Calculated properties

- reaction of [Ru(C3H4N2)(H2O)5]²⁺ with C3H4N2 in water to give [Ru(C3H4N2)2(H2O)4]²⁺ and H2O, ligand, in any protonation state: imidazole: LC-ωPBE-D3(BJ)/SMD//B3LYP-D4 with no outer waters (remark: the same calculation in ωB97M-V/SMD missed its lab check; the method's mean absolute error on like measurements is 10.4 log units) common logarithm of the equilibrium binding constant at 25 °C 9.8
- aqueous complexation reaction [In(H2O)6]³⁺ + CN⁻ = [In(CN)(H2O)5]²⁺ + H2O, ligand, in any protonation state: cyanide: PBE0-D3(BJ)/SMD//B3LYP-D4 with no outer waters (remark: the same calculation in ωB97M-V/SMD missed its lab check; the method's mean absolute error on like measurements is 10.0 log units) common logarithm of the equilibrium binding constant at 25 °C 16.9
- reaction [Cu(H2O)6]²⁺ + C5H10NO2S⁻ ⇌ [Cu(C5H10NO2S)(H2O)3]⁺ + 3 H2O in aqueous solution, ligand, in any protonation state: L-methioninate: ωB97M-V/SMD//B3LYP-D4 with no outer waters (remark: this method missed its lab check; the method's mean absolute error on like measurements is 9.3 log units) common logarithm of the equilibrium binding constant at 25 °C 20.5, ΔG°_rxn(25 °C) -117.1 kJ/mol
- formation of [Mn(C6H5O7)(H2O)3] and 3 H2O from aqueous [Mn(H2O)6]³⁺ and C6H5O7³⁻, ligand, in any protonation state: citrate: r2SCAN-D4/SMD//B3LYP-D4 with no outer waters (remark: the same calculation in ωB97M-V/SMD missed its lab check; the method's mean absolute error on like measurements is 10.1 log units) common logarithm of the equilibrium binding constant at 25 °C 46.9
- the aqueous equilibrium [Mn(H2O)6]³⁺ + C3H2O4²⁻ ⇌ [Mn(C3H2O4)(H2O)4]⁺ + 2 H2O, ligand, in any protonation state: malonate: r2SCAN-D4/SMD//B3LYP-D4 with no outer waters (remark: the same calculation in ωB97M-V/SMD missed its lab check; the method's mean absolute error on like measurements is 10.1 log units) common logarithm of the equilibrium binding constant at 25 °C 35.9
- complex formation equilibrium [Ce(H2O)8]³⁺ + C7H4O3²⁻ ⇄ [Ce(C7H4O3)(H2O)6]⁺ + 2 H2O in aqueous medium, ligand, in any protonation state: salicylate: ωB97M-V/SMD//B3LYP-D4 with no outer waters (remark: this method missed its lab check; the method's mean absolute error on like measurements is 9.3 log units) common logarithm of the equilibrium binding constant at 25 °C 19.3, ΔG°_rxn(25 °C) -110.4 kJ/mol
- reaction between neutral C2H3N3 and the [Ag(C2H3N3)(H2O)2]⁺ cation in water that yields [Ag(C2H3N3)2]⁺ and releases 2 H2O, ligand, in any protonation state: 1,2,4-triazole: ωB97M-V/C-PCM//B3LYP-D4 with no outer waters (remark: the same calculation in ωB97M-V/SMD missed its lab check) common logarithm of the equilibrium binding constant at 25 °C 4.0
- coordination of the C2H3O2⁻ anion to [Ru(C2H3O2)2(H2O)4]⁺ in water to yield neutral [Ru(C2H3O2)3(H2O)3] and release one H2O, ligand, in any protonation state: acetate: r2SCAN-D4/SMD//B3LYP-D4 with no outer waters (remark: the same calculation in ωB97M-V/SMD missed its lab check; the method's mean absolute error on like measurements is 10.1 log units) common logarithm of the equilibrium binding constant at 25 °C 12.4
- the aqueous equilibrium [Fe(H2O)6]²⁺ + I⁻ ⇌ [FeI(H2O)5]⁺ + H2O: LC-ωPBE-D3(BJ)/SMD//B3LYP-D4 with no outer waters (remark: the same calculation in ωB97M-V/SMD missed its lab check; the method's mean absolute error on like measurements is 10.4 log units) common logarithm of the equilibrium binding constant at 25 °C 3.7
- complex formation in water (C5H7O2⁻ + [Rh(H2O)6]³⁺ ⇌ [Rh(C5H7O2)(H2O)4]²⁺ + 2 H2O), ligand, in any protonation state: acetylacetonate: PBE0-D3(BJ)/SMD//B3LYP-D4 with no outer waters (remark: the same calculation in ωB97M-V/SMD missed its lab check; the method's mean absolute error on like measurements is 10.0 log units) common logarithm of the equilibrium binding constant at 25 °C 30.8
- coordination of the CH2N5⁻ anion to [Pt(CH3N5)(OH)(H2O)2]⁺ in water to yield neutral [Pt(CH2N5)2(H2O)2] and release one H2O, ligand, in any protonation state: 5-aminotetrazolate: r2SCAN-D4/SMD//B3LYP-D4 with no outer waters (remark: the same calculation in ωB97M-V/SMD missed its lab check; the method's mean absolute error on like measurements is 10.1 log units) common logarithm of the equilibrium binding constant at 25 °C 14.3
- reaction of [Sn(H2O)5]²⁺ with NH3 in water to give [Sn(NH3)(H2O)4]²⁺ and H2O: ωB97M-V/SMD//B3LYP-D4 with 12 explicit outer waters plus a DLPNO-CCSD(T) correction found without them (remark: the same calculation in ωB97M-V/SMD missed its lab check; the method's mean absolute error on like measurements is 2.3 log units) common logarithm of the equilibrium binding constant at 25 °C 3.0
- aqueous-phase ligand exchange [Cd(C3H2O4)(H2O)6] + C3H2O4²⁻ → [Cd(C3H2O4)2(H2O)3]²⁻ + 3 H2O, ligand, in any protonation state: malonate: ωB97M-V/C-PCM//B3LYP-D4 with no outer waters (remark: the same calculation in ωB97M-V/SMD missed its lab check) common logarithm of the equilibrium binding constant at 25 °C 14.1
- the aqueous equilibrium [Co(C3H4N2)(H2O)5]³⁺ + C3H4N2 ⇌ [Co(C3H4N2)2(H2O)4]³⁺ + H2O, ligand, in any protonation state: pyrazole: ωB97M-V/SMD//B3LYP-D4 with no outer waters (remark: this method missed its lab check; the method's mean absolute error on like measurements is 9.3 log units) common logarithm of the equilibrium binding constant at 25 °C 7.3, ΔG°_rxn(25 °C) -41.6 kJ/mol
- solution equilibrium [Sc(H2O)7]^3+ + C10H12N2O8^4- <=> [Sc(C10H12N2O8)(H2O)]^- + 6 H2O (water as solvent), ligand, in any protonation state: ethylenediaminetetraacetate: ωB97M-V/SMD//B3LYP-D4 with 12 explicit outer waters (remark: this method missed its lab check; the method's mean absolute error on like measurements is 2.5 log units; a structure keeps a stray imaginary mode) common logarithm of the equilibrium binding constant at 25 °C 41.5, ΔG°_rxn(25 °C) -236.7 kJ/mol
- the aqueous equilibrium [Ce(H3SiO4)(H2O)7]³⁺ + H3SiO4⁻ ⇌ [Ce(H3SiO4)2(H2O)6]²⁺ + H2O, ligand, in any protonation state: silicate: ωB97M-V/SMD//B3LYP-D4 with 12 explicit outer waters (remark: this method missed its lab check; the method's mean absolute error on like measurements is 2.5 log units) common logarithm of the equilibrium binding constant at 25 °C 9.2, ΔG°_rxn(25 °C) -52.7 kJ/mol
- reaction [Ce(C2H4NO2)2(H2O)5]⁺ + C2H4NO2⁻ ⇌ [Ce(C2H4NO2)3(H2O)3] + 2 H2O in aqueous solution, ligand, in any protonation state: glycinate: LC-ωPBE-D3(BJ)/SMD//B3LYP-D4 with no outer waters (remark: the same calculation in ωB97M-V/SMD missed its lab check; the method's mean absolute error on like measurements is 10.4 log units) common logarithm of the equilibrium binding constant at 25 °C 8.2
- solution equilibrium [Cr(H2O)6]^3+ + C2H4O7P2^4- <=> [Cr(C2H5O7P2)(OH)(H2O)3]^- + 2 H2O (water as solvent), ligand, in any protonation state: 1-hydroxyethane-1,1-diphosphonate: LC-ωPBE-D3(BJ)/SMD//B3LYP-D4 with no outer waters (remark: the same calculation in ωB97M-V/SMD missed its lab check; the method's mean absolute error on like measurements is 10.4 log units) common logarithm of the equilibrium binding constant at 25 °C 53.7
- reaction of [Y(C2H3O2)(H2O)6]²⁺ with C2H3O2⁻ in water to give [Y(C2H3O2)2(H2O)5]⁺ and H2O, ligand, in any protonation state: acetate: LC-ωPBE-D3(BJ)/SMD//B3LYP-D4 with no outer waters (remark: the same calculation in ωB97M-V/SMD missed its lab check; the method's mean absolute error on like measurements is 10.4 log units) common logarithm of the equilibrium binding constant at 25 °C 7.2
- aqueous-phase ligand exchange [Sn(SO4)(H2O)3] + SO4²⁻ → [Sn(SO4)2]²⁻ + 3 H2O, ligand, in any protonation state: sulfate: r2SCAN-D4/SMD//B3LYP-D4 with no outer waters (remark: the same calculation in ωB97M-V/SMD missed its lab check; the method's mean absolute error on like measurements is 10.1 log units) common logarithm of the equilibrium binding constant at 25 °C 9.4
- complexation equilibrium [Ba(H2O)9]²⁺ + Br⁻ ⇌ [BaBr(H2O)8]⁺ + H2O in water: PBE0-D3(BJ)/SMD//B3LYP-D4 with 12 explicit outer waters (remark: the same calculation in ωB97M-V/SMD missed its lab check; the method's mean absolute error on like measurements is 3.3 log units) common logarithm of the equilibrium binding constant at 25 °C 0.3
- reaction of [Sn(C3H4N2)(H2O)3]²⁺ with C3H4N2 in water to give [Sn(C3H4N2)2(H2O)2]²⁺ and H2O, ligand, in any protonation state: imidazole: PBE0-D3(BJ)/SMD//B3LYP-D4 with 12 explicit outer waters (remark: the same calculation in ωB97M-V/SMD missed its lab check; the method's mean absolute error on like measurements is 3.3 log units) common logarithm of the equilibrium binding constant at 25 °C 3.7
- reaction [Ce(C5H7O2)(H2O)7]²⁺ + C5H7O2⁻ ⇌ [Ce(C5H7O2)2(H2O)4]⁺ + 3 H2O in aqueous solution, ligand, in any protonation state: acetylacetonate: r2SCAN-D4/SMD//B3LYP-D4 with no outer waters (remark: the same calculation in ωB97M-V/SMD missed its lab check; the method's mean absolute error on like measurements is 10.1 log units; Ce's f orbital was held fixed, which can move it by several kJ/mol) common logarithm of the equilibrium binding constant at 25 °C 10.8
- reaction [Co(C2H8N2)2(H2O)2]²⁺ + C2H8N2 ⇌ [Co(C2H8N2)3]²⁺ + 2 H2O in aqueous solution, ligand, in any protonation state: ethylenediamine: ωB97M-V/C-PCM//B3LYP-D4 with no outer waters (remark: the same calculation in ωB97M-V/SMD missed its lab check) common logarithm of the equilibrium binding constant at 25 °C 10.5